First-principles data

subsurface interstitial F under the Mo(100) surface (1.3 F atoms/nm², most stable site up to 2.15 Å deep) was studied in r2SCAN+rVV10 on rescaled rev-vdW-DF2 geometries (remark: the same calculation in rev-vdW-DF2 missed its lab check on pure metals), where its absorption energy (F taken from gaseous HF minus ½ H2, negative if exothermic) equals 3.61 eV and its energy relative to F on the surface equals 5.47 eV. S occupying an interstitial site under the Ni-terminated (100) surface of delta-Ni2Si (cell convention b < a < c, S, 1.9 nm⁻², most stable site with depth d ≤ 2.15 Å) was studied in rev-vdW-DF2 (remark: this method missed its lab check on pure metals; the clean slab may be magnetic; a host atom moved far off its site), where its absorption energy (S taken from gaseous H2S minus H2, negative if exothermic) equals 0.89 eV. subsurface interstitial B under the Cu(110) surface (1.8 B atoms/nm², most stable site up to 2.15 Å deep) was studied in r2SCAN+rVV10 on rescaled rev-vdW-DF2 geometries (remark: the same calculation in rev-vdW-DF2 missed its lab check on pure metals; a host atom moved far off its site), where its absorption energy (B taken from gaseous BH3 minus 3/2 H2, negative if exothermic) equals 0.12 eV and its energy relative to B on the surface equals 0.09 eV. Within rev-vdW-DF2, subsurface interstitial C under the stepped Rh(211) surface (1.4 C atoms/nm², most stable site 2.15 to 4.3 Å deep) (remark: this method missed its lab check on pure metals) is found to have an absorption energy (C taken from gaseous CH4 minus 2 H2, negative if exothermic) of 2.03 eV and an energy relative to C on the surface of 1.13 eV. subsurface interstitial C under the Si-terminated MnP-type RhSi(011) surface (axes b < a < c, 1.3 C atoms/nm², most stable site up to 2.15 Å deep) was studied in rev-vdW-DF2 (remark: this method missed its lab check on pure metals), where its absorption energy (C taken from gaseous CH4 minus 2 H2, negative if exothermic) equals 3.85 eV and its energy relative to C on the surface equals 1.02 eV. subsurface interstitial Cl under the Si-terminated IrSi(011) surface (axes b < a < c, 1.3 Cl atoms/nm², most stable site 2.15 to 4.3 Å deep) was studied in r2SCAN+rVV10 on rescaled rev-vdW-DF2 geometries (remark: the same calculation in rev-vdW-DF2 missed its lab check on pure metals; a whole plane shifted sideways, so it may depend on the slab's size; metastable, as a structure with a displaced host atom lies lower), where its absorption energy (Cl taken from gaseous HCl minus ½ H2, negative if exothermic) equals 4.91 eV and its energy relative to Cl on the surface equals 6.39 eV. Within BEEF-vdW on rescaled rev-vdW-DF2 geometries, O in a subsurface interstitial site below the Si-terminated (10-11) face of MoSi2 in its hexagonal form (energetically most favourable site up to 2.15 Å into the slab, at 1.4 O atoms per square nanometre) (remark: the same calculation in rev-vdW-DF2 missed its lab check on pure metals; a host atom moved far off its site) is found to have an absorption energy (O taken from gaseous H2O minus H2, negative if exothermic) of 1.56 eV and an energy relative to O on the surface of 2.57 eV. subsurface P interstitial at the Sc-terminated ScSi(010) surface (axes c < a < b, 1.7 P atoms/nm², most stable site 2.15–4.3 Å below the surface) was studied in rev-vdW-DF2 (remark: this method missed its lab check on pure metals), where its absorption energy (P taken from gaseous PH3 minus 3/2 H2, negative if exothermic) equals 0.94 eV and its energy relative to P on the surface equals 2.90 eV. subsurface interstitial P under the Ir(100) surface (1.7 P atoms/nm², most stable site 2.15 to 4.3 Å deep) was studied in rev-vdW-DF2 (remark: this method missed its lab check on pure metals; the real surface reconstructs, unlike this one; a host atom moved far off its site), where its absorption energy (P taken from gaseous PH3 minus 3/2 H2, negative if exothermic) equals 1.59 eV. Within r2SCAN+rVV10 on rescaled rev-vdW-DF2 geometries, interstitial H beneath the TiN(100) surface (energetically most favourable site up to 2.15 Å into the slab, at 1.4 H atoms per square nanometre) (remark: the same calculation in rev-vdW-DF2 missed its lab check on pure metals) is found to have an absorption energy (H taken from gaseous ½ H2, negative if exothermic) of 2.14 eV. subsurface P interstitial at the Si-terminated TaSi2(10-12) surface (1.0 P atoms/nm², lowest-energy site 2.15–4.3 Å below the surface) was studied in rev-vdW-DF2 (remark: this method missed its lab check on pure metals; metastable, as a structure with a displaced host atom lies over 1 eV lower), where its absorption energy (P taken from gaseous PH3 minus 3/2 H2, negative if exothermic) equals 3.59 eV and its energy relative to P on the surface equals 5.06 eV.